HSE06 predicts that Cu substituting for Sn in SnGe3SeTe3 (space group Pm) (1 in 4) (remark: doubtful: it includes the strain energy of another functional's geometry) has an energy of substitution of 0.34 eV.
r2SCAN gives the (101) surface of Zr2Ta2Rh (space group I4/mmm) (9.7 Å film) an electronic density of states near the Fermi level (within about 0.2 eV) of 0.877 states/eV per atom.